Simulation summary

[r²SCAN] low-density non-crystalline InGaZnO₄ (mass density 5.24 g/cm³), O atom (bonded to 3 In and 1 Zn; 3.76 Å from the defect) at an O vacancy holding one H (charge -1; as H on metal; the missing O was bonded to 1 In, 1 Ga and 1 Zn; nearest metals Ga at 1.8 Å, Zn at 2.1 Å, In at 2.3 Å, Zn at 2.9 Å and Zn at 3.2 Å) (remark: such values missed their lab check; a learned potential made the glass; it may ionize in a larger cell; metals trap two of the electrons, and in HSE06 such forms are almost never as stable as charge +1): ¹⁷O quadrupolar coupling constant C_Q = 3.84 MHz, quadrupolar asymmetry parameter ηQ = 0.32